GaN in the flat-layer P6_3/mmc-type hexagonal structure (planarity imposed), with Li on 12.5% and Si on 25% of cation sites, fully relaxed Ga30Si12Li6N48 supercell, one special quasi-random structure; r²SCAN+rVV10 (remark: not checked against measurements); lattice constant a: 3.289 Å; lattice constant c: 4.435 Å
bare Ir(111), ordered monolayer of the phosphonic acid C8H19O3P (R-PO(OH)2 → RPO3* + H2, R = octyl), 5.24 molecules per nm², 1 per cell; rev-vdW-DF2; number of gauche bonds in the tails: 0 per cell; mean number of bonds to the surface: 3 per molecule; mean bond length from the molecule's O to the surface's Ir: 2.06 Å
an O vacancy with added 2 H near the interface of SiO2 on the polar faces of 4H-SiC, 5.0 Å into the amorphous SiO2 from interface 1, the Si face, (0001), of 4H-SiC against SiO2; HSE06 hybrid DFT (remark: one site in one model; the passivant doesn't stay bonded at the defect); net spin moment (charge state +2): 0.00 μB
reconstructed, initially unterminated m-HfO2(001) with 2 F substituting for each O (11.4 per nm²), recoil ejection of HfF4 from the surface, single trajectory, E_recoil = 19.1 eV, HfF4 with its bridging ligands kicked collectively along the outward normal, 2 Hf–O + 1 Hf–F + 4 F–Hf bonds to the surface, Hf depth 1.22 Å below the top atom, cell area 1.06 nm², 0 K; r²SCAN molecular dynamics (remark: may be off, as the trajectory didn't conserve energy well); greatest force pulling the HfF4 back: 7.70 eV/Å; rise of the HfF4 at the greatest force: 0.63 Å; angle of its flight from the normal (as the HfF4 comes clear): 28 degrees; kinetic energy of its lateral motion (as the HfF4 comes clear): 0.44 eV; kinetic energy of its rotation and vibration (as the HfF4 comes clear): 0.87 eV; kinetic energy of the slab (as the HfF4 comes clear): 2.55 eV
Al2Sc (Fd-3m), free-standing 1.96 nm thick (111) film, 17 atomic layers, both faces Al-terminated and cut 1.64 Å above the next Sc layer, 300 K, current along [1-21]; r2SCAN meta-GGA (remark: not checked against measurements); ballistic conductance per width: 10.4 G₀/nm; ballistic conductance per cross-sectional area: 0.411 ×10¹⁵ S/m²; ratio to the bulk's ballistic conductance per area: 0.751; ratio to the bulk's conductivity (at the same constant relaxation time): 0.643
a-InZnO (In:Zn = 1:2), Zn atom (with a share of the trapped electrons; neighbours O at 1.99, 2.00 and 2.02 Å; nearest metal Zn at 2.48 Å; 1.78 Å from the defect) at an O vacancy (charge 0; the missing O was bonded to 4 Zn; nearest metals Zn at 1.6 Å, Zn at 1.7 Å, Zn at 1.8 Å, Zn at 2.4 Å and Zn at 3.4 Å); LAK ΔSCF on r²SCAN geometries (remark: not checked against measurements; a learned potential made the glass); core-level Zn 2p binding-energy shift (relative to its element's mean in the defect-free film): -0.10 eV
aqueous conversion of [Hg(NO3)2(H2O)4] (distorted octahedral, singlet, ligand bound by 2 O) to [Hg(NO3)2(H2O)2] (seesaw, singlet, ligand bound by 2 O), balanced by liquid water; ligand, in any protonation state: nitrate; ωB97M-V/SMD//B3LYP-D4 with no outer waters (remark: not checked against measurements); standard Gibbs energy change at 25 °C: -11.2 kJ/mol
bare (110)-oriented tantalum surface, ordered monolayer of the phosphonic acid C6H2F5O3P (R-PO(OH)2 → RPO3H* + ½ H2, R = pentafluorophenyl), packing density 3.26 molecules/nm², 2 per supercell; r²SCAN+rVV10 on rev-vdW-DF2 geometries (remark: this kind of calculation missed its lab check; such changes were mostly too negative); change in work function on coating: -1.44 eV
a-SiO2 (4.1 OH/nm²), band of the antisymmetric deformation of CH3 bonded to C (mixed with the scissor of CH2 bonded to C and N; 3 modes per cell) at the reacting site after the step O-H* + (O)2Hf(NEtMe)2* → (O)3Hf(NEtMe)* + HNEtMe (earlier: Hf(NEtMe)4 binds at O-H and loses NEtMe as HNEtMe, then the grafted group loses NEtMe as HNEtMe to another O-H), computational cell 1.5 nm² in area; DFT (PBEsol) (remark: such values missed their lab check in r2SCAN+rVV10; one small patch, and a learned potential made the glass; the product may have lower forms); harmonic wavenumber (intensity-weighted mean): 1416 cm-1
Ru (Fm-3m), pulled along [100] under a steady isostatic pressure of 4 GPa, otherwise free to deform, stress and strain zeroed after pressurization; r2SCAN meta-GGA (remark: past the first instability in r2SCAN); transverse strain (along [010], at 22.5% tensile strain): -5.0 %; transverse strain (along [010], at 25% tensile strain): -5.5 %; transverse strain (along [010], at 27.5% tensile strain): -5.9 %; transverse strain (along [010], at 30% tensile strain): -6.4 %; transverse strain (along [010], at 32.5% tensile strain): -6.8 %
AlN in the flat-layer P6_3/mmc-type hexagonal structure (planarity imposed), with Ca on 8.33% and Ti on 8.33% of cation sites, +1% biaxial strain relative to the wurtzite phase's (0001) plane, one Al40Ca4Ti4N48 SQS cell; r²SCAN+rVV10 (remark: not checked against measurements); lattice constant a: 3.212 Å; lattice constant c: 4.422 Å
wurtzite AlN (P63mc), Ge-on-Al substitution neighboring a Ti-on-Al substitution, charge +1, spin 1/2, about Cs symmetry, nucleus: Al with 4 N at 1.85 to 1.94 Å, 3.19 Å from the atom with the most spin, mean of 2 alike; DD-PBE0 on HSE06 geometries; quadrupole coupling eQVzz/h of ²⁷Al: 5.80 MHz; net spin on the atom (in its Voronoi cell): 0.005 electrons